DFT results

compound, system, functional, remark, result
vacuum-separated HfO2 (100) slab containing 6 cation planes and constructed from the non-centrosymmetric orthorhombic structure (space group Pca2_1), "polar axis c, 1×2 cell, bare, doped with 2 Sc for Hf and 1 O vacancy per 51 Å² cell, dopants in the outermost cation layer", PBEsol on r2SCAN+rVV10 geometries, not checked against measurements, "E_sol, Sc from bixbyite Sc2O3, monoclinic HfO2 given off -0.098 eV per Sc; change in E_vac(dopant side) − E_vac(far side) due to doping -0.43 eV"
freestanding AlN thin film with (0001) orientation and 7 cation layers derived from the wurtzite structure (P63mc), "2×2 cell, with 3 × (OH⁻ added on the positive face and H⁺ added on the negative face), doped with 1 Sc for Al per 33 Å² cell, dopants in the outermost cation layer at the polarization's negative face", PBEsol on r2SCAN+rVV10 geometries, not checked against measurements, solution energy (taking up rock-salt ScN and giving off wurtzite AlN) 1.536 eV per Sc
"substrate-free Hf0.5Zr0.5O2 film 6 cation layers thick, cut parallel to the (001) plane of the monoclinic P21/c crystal", "Hf and Zr in alternate planes, 2×1 cell, bare, doped with 2 Sc for Hf and 1 O vacancy per 53 Å² cell, dopants in the second cation layer at the face with the lower vacuum level before doping", one-shot HSE06 on r2SCAN+rVV10 orbitals and geometries, not checked against measurements, "E_sol, Sc from bixbyite Sc2O3, monoclinic HfO2 given off 0.503 eV per Sc"